[r2SCAN+rVV10] polar o-Hf0.5Zr0.5O2 with 6.25% of the cations replaced by Ga and 1.56% of the O sites left vacant as compensation, (111) layer under equibiaxial strain of +2%, one Hf15Zr15Ga2O63 special quasi-random cell, domain-wall-free switching with interchange of spacer and polar sublayers (remark: not checked against measurements): end-point energy difference of the switching path (final minus initial) at fixed dopant arrangement = 25.5 meV per formula unit, spontaneous polarisation along c, taken as half the switched charge = 36.5 μC/cm², OOP spontaneous polarization = 20.7 μC/cm²
[r2SCAN+rVV10] H/Ru(0001) (1 ML, fcc hollow), F atom (bonded to Ru of the surface) of adsorbed atomic F, adsorption density 0.99 nm⁻² (remark: at best metastable, as a reacted form is lower): interatomic distance of the F-Ru bond (adsorbate to substrate) = 1.99 Å, height above the topmost non-hydrogen atom of the adsorbate-free surface = 2.0 Å
[ωB97M-V//r2SCAN+rVV10] Ti(OiPr)4 adsorbed on hydroxylated monoclinic HfO2(-111), with 2.3 terminal OH and 2.3 bridging OH per nm², molecular adsorbate, areal density 0.57 nm⁻² (remark: not checked against measurements): adsorbate binding energy Eb (more negative = stronger binding) = -3.58 eV
[r2SCAN] amorphous InGaZnO4 of low density (5.24 g/cm³), O atom (bonded to 2 In and 2 Zn; 3.73 Å from the defect) at interstitial H (charge -1; as a hydroxyl; nearest metals In at 2.6 Å, Zn at 2.6 Å, Ga at 3.0 Å, Ga at 3.0 Å and Ga at 3.1 Å) (remark: such values missed their lab check; a learned potential made the glass; metals trap two of the electrons, and in HSE06 such forms are almost never as stable as charge +1): ¹⁷O quadrupole coupling constant (C_Q) = -3.54 MHz, quadrupole asymmetry parameter η = 0.23
[RPBE//rev-vdW-DF2] the reaction Al(CH2CHCH2)(C2H5)* → Al(CH2CHCH2)* + C2H5* on Al/Co-terminated CoAl(110): reaction barrier measured from the adsorbed reactant = 1.22 eV
[HSE06] diamond cubic Si, hydrogen interstitial adjacent to a substitutional antimony dopant, ground-state structure at each charge state q: ΔE^f (q = 0, hydrostatic, ΔV/V0 = -1.5%) = 122 meV, ΔE^f (q = 0, hydrostatic, ΔV/V0 = +1.5%) = -120 meV, formation energy shift for q = 0 under -2% in-plane biaxial strain on (001), energetically preferred orientation = 198 meV, formation energy shift for q = 0 under +2% in-plane biaxial strain on (001), energetically preferred orientation = -207 meV, change in defect formation energy at -1% strain under uniaxial stress along [110] for charge state 0, most favorable orientation = 40 meV, change in defect formation energy at +1% strain under uniaxial stress along [110] for charge state 0, most favorable orientation = -55 meV
[RPBE ΔSCF on r2SCAN+rVV10 geometries] pristine C54 TiSi2(001), C atom (bonded to 3 H and C; 2.9 Å above the adsorbate-free surface's top heavy atom) of intact adsorbed acetone, adsorption density 0.64 nm⁻² (remark: not checked against measurements; the thin slab distorts; the surface is metastable, as it has a lower form): core-level C 1s binding-energy shift (relative to C bonded to 3 H and C in gaseous acetone, after adding the adsorbate-free surface's work function) = -2.34 eV
[HSE06-D3(BJ) on r2SCAN+rVV10 geometries] parallel bilayer of MoSe2 on WSe2 midway between AbA BcB and AbA CaC stacking, site order bottom to top, uppercase = anion, coherently strained layers (remark: not checked against measurements; sensitive to the layer spacing, which this method didn't relax): relative stacking energy (AbA BcB set to zero) = 30.80 meV per unit cell